* indium arsenide (InAs) (F-43m), under a constant hydrostatic pressure of 8 GPa, in tension along [111], other stresses relaxed, stress and strain counted from the hydrostatic state: DFT-r2SCAN distance between the In-As neighbours that the load stretches most (at 0% tensile strain) 2.552 Å, distance between the In-As neighbours that the load stretches most (at 1% tensile strain) 2.559 Å, distance between the In-As neighbours that the load stretches most (at 2.5% tensile strain) 2.571 Å, distance between the In-As neighbours that the load stretches most (at 5% tensile strain) 2.595 Å, distance between the In-As neighbours that the load stretches most (at 7.5% tensile strain) 2.624 Å, distance between the In-As neighbours that the load stretches most (at 10% tensile strain) 2.658 Å
* single Nb atom on freestanding GaSe monolayer with one Se vacancy in the top Se layer, where it lands from above, in a periodic sheet of 63 atoms: HSE06+rVV10 on r2SCAN+rVV10 geometries highest filled level relative to the vacuum (on the atom's side) -5.59 eV, lowest empty level relative to the vacuum (on the atom's side) -3.76 eV
* surface reaction Mo(N(CH3)2)4(a) → Mo(CH3NCH2)(N(CH3)2)3(a) + H(a) on Mo(110) with a preadsorbed CO density of 9.1 nm⁻², 1.75 nm² cell: RPBE//rev-vdW-DF2 activation barrier from the adsorbed reactant 0.52 eV
* wurtzite GaN (P63mc), K on Ga's site, charge -1, spin 1/2, about Cs symmetry, nucleus: K with 5 N at 2.33 to 3.12 Å, part of the defect, 2.33 Å from the atom with the most spin: DD-PBE0 on HSE06 geometries (remark: the isotropic part lacks core polarization) isotropic ³⁹K hyperfine coupling a 8.38 MHz, axial ³⁹K hyperfine coupling b (A∥ = a + 2b) 6.89 MHz
* bare Rh(111), ordered monolayer of the amine C8H19N (R-NH2 → RNH2*, R = octyl), 4.02 molecules per nm², 1 per cell: r2SCAN+rVV10 on rev-vdW-DF2 geometries (remark: this kind of calculation missed its lab check; such changes were mostly too negative) change in work function on coating -2.90 eV
* molybdenum disilicide (MoSi2) (I4/mmm), sulfur diffusing interstitially: DFT-r2SCAN (remark: not checked against measurements) migration barrier for diffusion in three dimensions (without zero-point energy) 1.22 eV, migration barrier for diffusion in three dimensions (with zero-point energy) 1.18 eV
* clean NiAl(110), O atom (bonded to H and C, and to Al of the surface) of intact adsorbed phenol, coverage 1.08 per nm²: r2SCAN+rVV10 bond length O-H 0.98 Å, bond length O-C 1.40 Å, bond length O-Al (to the surface) 2.19 Å, height above the adsorbate-free surface's top heavy atom 2.3 Å
* amorphous In-Zn oxide (In:Zn = 1:5), O atom (bonded to 1 In and 3 Zn; 2.53 Å from the defect) at an O vacancy holding two H (charge 0; as two H on metals; the missing O was bonded to 2 In and 2 Zn; nearest metals Zn at 2.1 Å, Zn at 2.1 Å, In at 2.2 Å, In at 2.8 Å and Zn at 3.2 Å): HSE06 on r2SCAN geometries (remark: such values missed their lab check; a learned potential made the glass) quadrupole coupling C_Q of ¹⁷O 2.22 MHz
* rock-salt AlN doped with 8.33 at.% Sb (cation basis), stress-free, one quasi-random Al44Sb4N48 cell: r2SCAN+rVV10 (remark: not checked against measurements) lattice constant a 4.149 Å
* α-cristobalite SiO2(101) with a single-silanol density of 4.9 nm⁻², reaction O-SnMe3* + NH3 → O-SnMe2(NH2)* + CH4 (co-reactant's ligand exchange; following O-H* + SnMe4 → O-SnMe3* + CH4; the grafted Sn is bonded to one O of the surface), 1.63 nm² cell: HSE06-D3(BJ)//r2SCAN+rVV10 (remark: r2SCAN+rVV10 missed its lab check on barriers; a higher saddle may lie on the way) activation barrier (from the adsorbed state) 1.78 eV, transition-state energy (relative to the separated reactants) 1.11 eV, reverse barrier (largest rise from a minimum to a saddle) 1.80 eV
* cleavage of the Si–N bond of the silicon nitride cluster model SiF3-NHSiH3 by HF in aqueous solution, 6 further explicit waters, etchant at 1 mol/L, associative path: ωB97M-V/SMD//B3LYP-D4 (remark: this method missed its lab check) electronic energy of the reactant complex relative to the separated reactants -22.4 kJ/mol, electronic energy of the first transition state relative to the separated reactants (Si-F forms and H transfer) -23.7 kJ/mol, electronic energy of the first intermediate relative to the separated reactants (adduct) -84.1 kJ/mol, electronic energy of the second transition state relative to the separated reactants (H transfer) -59.4 kJ/mol, electronic energy of the second intermediate relative to the separated reactants (adduct) -92.2 kJ/mol, electronic energy of the third transition state relative to the separated reactants (Si-O forms) -71.3 kJ/mol
* pristine (001) facet of C54-type TiSi2, Se atom (bonded to 2 H, and to Ti of the surface) of intact adsorbed H2Se, coverage 0.64 per nm²: PBEsol ΔSCF on r2SCAN+rVV10 geometries (remark: not checked against measurements; the thin slab distorts; the surface is metastable, as it has a lower form; at best metastable, as a reacted form is lower) core-level Se 3d5/2 binding-energy shift (relative to Se bonded to 2 H in gaseous H2Se, after adding the adsorbate-free surface's work function) -2.17 eV
* zinc at the coincidence-lattice interface between Cu(111) and the Al-terminated (0001) face of wurtzite-structure AlN, substituting on the most compressed Cu site, one solute atom per 0.72 nm², matched at 13:9 surface cells, rotated by 13.9°, AlN strained by -2.2% and -2.2%: DFT-r2SCAN (remark: not checked against measurements; an idealized interface, with no sites tried inside the AlN) segregation energy from a substitutional site in bulk Cu (negative if bound) 0.05 eV
* the aqueous cleavage of the Hf-N bond of Hf(OH)3-NHHf(OH)3 (a cluster model of the oxidised surface of a nitride of Hf) by water, 3 further explicit waters, in pure water, hydrolysis: ωB97M-V/SMD//B3LYP-D4 (remark: this method missed its lab check; the metal has fewer neighbors than in many solids, so may react far more easily than its film; the metal may hold too few waters; ωB97M-V's barriers on metals are below measured ones; forms with a further bridge, which can be much lower, were left out) Gibbs energy barrier at 25 °C (largest rise from the reactants or any minimum reached first) 68.6 kJ/mol, log10 of the Eyring rate per bond in s⁻¹ (25 °C, in pure water) 0.8
* SiC (P63mc), N on Si's site at the C core of the Frank partial of vacancy type, 4H polytype, Burgers vector 1/4[0001], line along ⟨11-20⟩, fault plane (0001), lowest core structure found, one defect per 12.3 Å of line: DFT-r2SCAN distance from N to its nearest atom (in the bulk, charge +1) 1.67 Å, Löwdin charge of N (in the bulk, charge +1) 0.05 e
* Mn5 on S-deficient monolayer MoS2 (freestanding, one S vacancy per 16 top S sites): r2SCAN+rVV10 (remark: this method missed its lab check; reactions weren't searched for, so a lower one may exist) energy of a form that breaks surface bonds, relative to the lowest intact form -1.24 eV